DFT results

According to r²SCAN, SnSi2 in Pmna, orthorhombic (+1% uniaxial strain along [010]) has an average volume per atom of 24.2 Å3/atom. At the EAM (force field) level, NiCo5MoTa in P4/mmm, tetragonal shows an average volume per atom of 12.2 Å3/atom.